AgCo3 (space group Pmmm) by EAM (force field) -> shear modulus (Hill average) 42.93 GPa, Young's modulus (Hill average) 117.7 GPa, Poisson's ratio (Hill average) 0.370, longitudinal speed of sound in a polycrystal 4.765 km/s, transverse speed of sound in a polycrystal 2.161 km/s, elastic Debye temperature 309.6 K
ordered AlP₀.₂₅As₀.₇₅ (space group Pm) by GFN1-xTB (tight binding) -> shear modulus (Hill average) 30.53 GPa, Young's modulus (Hill average) 79.67 GPa, Poisson's ratio (Hill average) 0.305, Vickers hardness (empirical estimate) 4.610 GPa, longitudinal speed of sound in a polycrystal 5.567 km/s, transverse speed of sound in a polycrystal 2.951 km/s
Ge2SbScSe5, sheet by HSE06 hybrid DFT (remark: doubtful) -> electron affinity 4.0 eV
SnSi₂O₆ (space group C2), biaxially strained by +2.4% in the (100) plane by SevenNet-l3i5 (machine-learned potential) -> energy relative to the unstrained cell 3.098 meV/atom, mean in-plane stress, positive in tension 1.389 GPa